DFT-r2SCAN predicts that HfFeAg4 (F-43m, No. 216) has an enthalpy of formation of 0.38 eV atom⁻¹.
BEEF-vdW predicts that Zr4MnFe3 (P4/mmm, No. 123) (remark: doubtful: it includes the strain energy of another functional's geometry) has an enthalpy of formation of -0.17 eV atom⁻¹.
DFT-PBEsol gives Ru6Al5Ge (Cmmm, No. 65) a density of states N(E) averaged over approximately EF ± 0.4 eV of 0.679 states/eV per atom.
LAK gives ZrAuGa (P63/mmc, No. 194) a calculated band gap of 0.00 eV.